Computed values

According to MACE-MPA-0 (machine-learned potential), Mg2Cu3S4Te [R3m, No. 160] has a frequency of the lowest Γ-point optical mode (negative values denote imaginary frequencies) of 20.38 cm⁻¹. According to HSE06 hybrid DFT, AuCuIn2O4 [P-6m2] (at 4 GPa) has a frequency of the lowest Γ-point optical mode (negative values denote imaginary frequencies) of 33.50 cm⁻¹. At the DFT-LDA level, Pt2AgAu [P2/m, No. 10] shows a frequency of the lowest Γ-point optical mode (negative values denote imaginary frequencies) of 73.33 cm⁻¹. At the HSE06 hybrid DFT level, RbCdTlCl6 [P312, No. 149] (lattice fixed to that of CsCdTlCl6) shows a frequency of the lowest Γ-point optical mode (negative values denote imaginary frequencies) of 38.16 cm⁻¹. At the r2SCAN meta-GGA level, NbWSiC3 [P3m1, No. 156] (under biaxial strain of +1.6% in the (10-10) plane) shows a frequency of the lowest Γ-point optical mode (negative values denote imaginary frequencies) of 89.61 cm⁻¹. At the PET-OMat-S (machine-learned potential) level, TiW2CN2 [P3m1, No. 156] shows a frequency of the lowest Γ-point optical mode (negative values denote imaginary frequencies) of 104.2 cm⁻¹. According to HSE06 hybrid DFT, La2FeZnO6 [R-3, No. 148] has a frequency of the lowest Γ-point optical mode (negative values denote imaginary frequencies) of -741.1 cm⁻¹. At the DFT-LDA level, Cu3Au-type PdCu3 shows a frequency of the lowest Γ-point optical mode (negative values denote imaginary frequencies) of 155.2 cm⁻¹.